Calculated properties

Within DD-PBE0 on HSE06 geometries, the $\mathrm{W_{Hf}}$-$\mathrm{Ca_{Hf}}$ complex in monoclinic hafnium oxide (charge -2, spin 1, about C1 symmetry, nucleus: Ca with 7 O at 2.20 to 2.42 Å, part of the defect, 3.29 Å from the atom with the most spin) (remark: the isotropic part lacks core polarization) is found to have an a$_{iso}$ for calcium-43 of -0.78 MHz and an anisotropic ⁴³Ca hyperfine constant b (A∥ = a + 2b) of -0.16 MHz.

Within PBEsol on HSE06 geometries, the $\mathrm{Si_{Zr}}$-$\mathrm{Ca_{Zr}}$ complex in monoclinic zirconia (space group P2$_1$/c) (charge -1, spin 1/2, about C1 symmetry, nucleus: Ca with 7 O at 2.19 to 2.61 Å, part of the defect, 4.69 Å from the atom with the most spin) (remark: this charge is never the stable one; the isotropic part lacks core polarization) is found to have an a$_{iso}$ for calcium-43 of -0.92 MHz and an anisotropic ⁴³Ca hyperfine constant b (A∥ = a + 2b) of -0.64 MHz.

The $\mathrm{S_{N}}$-$\mathrm{Ca_{Ga}}$ complex in wurtzite gallium nitride (space group P6$_3$mc) (charge +1, spin 1/2, about Cs symmetry, nucleus: Ca with 4 N at 2.18 to 2.53 Å and 1 S at 2.53 Å, part of the defect, 2.22 Å from the atom with the most spin) was studied in HSE06 (remark: the isotropic part lacks core polarization), where its a$_{iso}$ for calcium-43 equals -12.1 MHz and its anisotropic ⁴³Ca hyperfine constant b (A∥ = a + 2b) equals -7.85 MHz.

Within r²SCAN on HSE06 geometries, the $\mathrm{Fe_{Ga}}$-$\mathrm{Ca_{Ga}}$ complex in monoclinic gallium oxide (charge -1, spin 5/2, on the Ga site with 6 O at a mean 2.00 Å and the Ga site with 6 O at a mean 2.00 Å, about C1 symmetry, nucleus: Ca with 6 O at 2.16 to 2.31 Å, part of the defect, 3.08 Å from the atom with the most spin) (remark: the isotropic part lacks core polarization) is found to have an a$_{iso}$ for calcium-43 of -0.57 MHz and an anisotropic ⁴³Ca hyperfine constant b (A∥ = a + 2b) of -0.18 MHz.

Within HSE06, Ca on Y's site next to Zr on Y's site in cubic Y2O3 (space group Ia-3) (charge -1, spin 1/2, on the Y site with 6 O at a mean 2.28 Å and the Y site with 6 O at a mean 2.28 Å, about C1 symmetry, nucleus: Ca with 6 O at 2.35 to 2.44 Å, part of the defect, 3.57 Å from the atom with the most spin) (remark: the isotropic part lacks core polarization) is found to have an a$_{iso}$ for calcium-43 of -0.43 MHz and an anisotropic ⁴³Ca hyperfine constant b (A∥ = a + 2b) of -0.04 MHz.

The $\mathrm{Ca_{Al}}$-$\mathrm{C_{N}}$ complex in wurtzite aluminum nitride (space group P6$_3$mc) (charge -1, spin 1/2, about C3v symmetry, nucleus: Ca with 3 N at 2.19 to 2.20 Å and 1 C at 2.25 Å, part of the defect, 2.25 Å from the atom with the most spin) was studied in PBEsol on HSE06 geometries (remark: the isotropic part lacks core polarization), where its a$_{iso}$ for calcium-43 equals -49.7 MHz and its anisotropic ⁴³Ca hyperfine constant b (A∥ = a + 2b) equals -8.25 MHz.

The $\mathrm{Ca_{Al}}$-$\mathrm{C_{Al}}$ complex in alpha-alumina (charge +1, spin 1/2, about C1 symmetry, nucleus: Ca with 6 O at 2.08 to 2.34 Å, part of the defect, 2.08 Å from the atom with the most spin) was studied in HSE06 (remark: a lower, rearranged state exists; the isotropic part lacks core polarization), where its a$_{iso}$ for calcium-43 equals -17.6 MHz and its anisotropic ⁴³Ca hyperfine constant b (A∥ = a + 2b) equals -4.39 MHz.